Calculated properties

In<sub>6</sub>GaAlP<sub>8</sub> [R3m]; HSE06; calculated direct gap E<sub>g</sub>,dir: 1.446 eV
Cd3TeS2 [C2]; PET-OMat-S (machine-learned potential); volume: 25.9 Å³ per atom